First-principles data

1. tin adatom on gold (111): r2SCAN+rVV10 distance to the nearest Au atom (at the easiest hop's saddle) 2.65 Å, height above the clean surface's outermost atom (at the easiest hop's saddle) 2.07 Å, Bader charge (at the easiest hop's saddle) 0.70 e, magnitude of its Hirshfeld spin moment (at the easiest hop's saddle) 0.00 μB